Compound; Case; Theory; Remark; Result
hydroxylated α-cristobalite SiO2(101) (single silanols, 4.9 OH/nm²); loss peak (mostly the O-H stretch of weakly hydrogen-bonded OH bonded to Si) in the infrared difference spectrum (after less before, reacting groups only, field normal to the surface, 20 cm-1 line width) of the step O-MoCl4* + SiH4 → O-MoHCl3* + SiH3Cl (earlier: MoCl5 binds at O-H and loses Cl as HCl), 1.6 nm² cell; r2SCAN+rVV10; "such values missed their lab check in r2SCAN+rVV10; noisy force constants; the product may have lower forms"; ω_harm 3677 cm-1
amorphous Si3N4 with 4.3 NH2 and 4.3 NH per nm²; band of the Si-N stretch of NH2 bonded to Si (2 modes per cell) at the reacting site after the step N-H* + Hf(NMe2)4 → N-Hf(NMe2)3* + HNMe2, 1.2 nm² cell; PBEsol; "such values missed their lab check in r2SCAN+rVV10; one small patch, and a learned potential made the glass; the product may have lower forms"; mean harmonic wavenumber weighted by IR intensity 801 cm-1
amorphous InGaZnO4 surface with 6.9 OH groups per nm²; "band of the bend of OH bonded to Ga and W (mixed with the W-F stretch of F bonded to W; the lower in wavenumber of 2 such; one mode per cell) at the reacting site after the step O-H* + WF6 → O-WF5* + HF, 1.2 nm² cell"; PBEsol; "such values missed their lab check in r2SCAN+rVV10; one small patch, and a learned potential made the glass; the product may have lower forms"; ω_harm 677 cm-1
bare AlN(10-10); "band of the symmetric N-C stretch of CH3 bonded to N (the lower in wavenumber of 2 such; one mode per cell) at the reacting site after the step Hf(NMe2)4 → Hf(NMe2)3* + NMe2*, 0.9 nm² cell"; PBEsol; the product may have lower forms; ω_harm 902 cm-1